Simulation summary

C$_2$V$_2$Zr [Immm]
functional: r²SCAN
mean density of states in a window of roughly ±0.2 eV centred on E$_F$: 0.368 states/eV per atom

Ga$_3$Mg [Pm-3m]
functional: LDA
mean density of states in a window of roughly ±0.2 eV centred on E$_F$: 0.342 states/eV per atom